tetragonal NiPt4 [I4/m, no. 87] / TASK / theoretical band gap 0.00 eV
Sc6In2N [Fm-3m], (111) surface, 5.1 Å film / HSE06 / theoretical band gap 0.00 eV
rhombohedral Ga2In2PSb3 [R-3m, no. 166], (11-20) surface, 9.9 Å thick layer / r2SCAN / theoretical band gap 0.00 eV
hexagonal AlC2InV4 [P-6m2, no. 187], (11-20) surface, 5.9 Å thick layer / HSEsol / theoretical band gap 0.00 eV
monoclinic Co3Ge2NiSi2Ti2 [C2, no. 5] / PBEsol / theoretical band gap 0.00 eV
tetragonal silver tantalate, (101) surface, 4.8 Å thick layer / HSE06 (remark: doubtful: the cells may differ in a second way, such as a distortion that only some of them made, so their differences needn't come from the stated change) / theoretical band gap 3.67 eV
tetragonal HfNi2Si2 [P4/nmm, no. 129], (100) surface, 7.4 Å thick layer / PBEsol / theoretical band gap 0.00 eV
Nb12Cu3Pb [Fm-3] / HSE06 / theoretical band gap 0.00 eV
rhombohedral Ni2PtSi3 [R3m, no. 160], (11-20) surface, 7.4 Å thick layer / HSE12 / theoretical band gap 0.00 eV
tetragonal HfSiTa [P4/nmm, no. 129] / HISS / theoretical band gap 0.00 eV
Sc2SbSe [Pnma], (001) surface, 20.2 Å film / optB88-vdW / theoretical band gap 0.00 eV
monoclinic Al2Mg2Zn3 [C2/m, no. 12], (100) surface, 9.1 Å thick layer / HSE12 / theoretical band gap 0.00 eV
tetragonal ClF5Pb2 [I4mm, no. 107] / LDA / theoretical band gap 2.02 eV
tetragonal AtFRa [P4/nmm, no. 129] / r2SCAN / theoretical band gap 3.83 eV
hexagonal BaCuMg [P-62m, no. 189] / PBEsol / theoretical band gap 0.00 eV
orthorhombic Al4Cu3Pt5Ru2 [Amm2, no. 38] / rev-vdW-DF2 / theoretical band gap 0.00 eV
Nb3MoRu2 [P4/mmm], (110) surface, 9.0 Å film / WC / theoretical band gap 0.00 eV
monoclinic GeY2Zn [C2/m, no. 12] / r2SCAN+D3(BJ) / theoretical band gap 0.00 eV
monoclinic Bi2SSb2Te5 [P2/m, no. 10], nanosheet, 2-layer / r2SCAN+rVV10 / theoretical band gap 0.64 eV
cubic AcO6OsRb2 [Fm-3m, no. 225], (110) surface, 12.3 Å thick layer / HSE06 / theoretical band gap 0.00 eV
Nb2IrAl3 [P63/mmc], (10-10) surface, 8.9 Å film / MS0 / theoretical band gap 0.00 eV
tetragonal AgBa2 [I4/mmm, no. 139], (100) surface, 12.2 Å thick layer / PBEsol / theoretical band gap 0.00 eV
trigonal AgAuPdSn [P3m1, no. 156], (11-20) surface, 7.7 Å thick layer / HSE03 / theoretical band gap 0.00 eV
rhombohedral Rh2Sn4Zn [R-3m, no. 166], (10-11) surface, 11.1 Å thick layer / HSE12s / theoretical band gap 0.00 eV